Simulation summary

| Crystal | Symmetry | Case | Method | Remark | Result |
|---|---|---|---|---|---|
| beta-Si3N4 | P63/m | Sb on N's site, charge -1, spin 1/2, on the N site with 3 Si at a mean 1.74 Å, about Cs symmetry, nucleus: N with 3 Si at 1.76 to 1.77 Å, 2.36 Å from the atom with the most spin | PBEsol on HSE06 geometries | this charge is never the stable one | isotropic ¹⁴N hyperfine coupling a 3.96 MHz; axial ¹⁴N hyperfine coupling b (A∥ = a + 2b) 1.42 MHz; quadrupole coupling eQVzz/h of ¹⁴N -1.37 MHz; net spin on the atom (in its Voronoi cell) 0.042 electrons |
| wurtzite AlN | P6_3mc | antisite nitrogen on the aluminum sublattice (N_Al), charge -1, spin 1/2, about Cs symmetry, nucleus: N with 1 N at 1.45 Å and 3 Al at 1.92 to 2.06 Å, 1.45 Å from the atom with the most spin, mean of 2 alike | PBEsol on HSE06 geometries | - | isotropic ¹⁴N hyperfine coupling a -0.34 MHz; axial ¹⁴N hyperfine coupling b (A∥ = a + 2b) 5.92 MHz; quadrupole coupling eQVzz/h of ¹⁴N 4.20 MHz; net spin on the atom (in its Voronoi cell) 0.114 electrons |
| wurtzite GaN | - | aluminum–vacancy defect pair (Al_Ga–v_Ga), charge -1, spin 1, about C1 symmetry, nucleus: N with 3 Ga at 1.86 to 1.87 Å, 3.47 Å from the atom with the most spin | r²SCAN on HSE06 geometries | in a test radical the isotropic part was over 25% off the all-electron value | isotropic ¹⁴N hyperfine coupling a 6.46 MHz; axial ¹⁴N hyperfine coupling b (A∥ = a + 2b) 2.83 MHz |
| Si2N2O | Cmc2_1 | silicon-site phosphorus (P_Si), charge -2, spin 1/2, about C1 symmetry, nucleus: N with 2 Si at 1.72 Å and 1 P at 1.76 Å, 1.76 Å from the atom with the most spin | DD-PBE0 on HSE06 geometries | this charge is never the stable one | isotropic ¹⁴N hyperfine coupling a 1.65 MHz; axial ¹⁴N hyperfine coupling b (A∥ = a + 2b) 2.67 MHz; quadrupole coupling eQVzz/h of ¹⁴N -2.77 MHz; net spin on the atom (in its Voronoi cell) 0.060 electrons |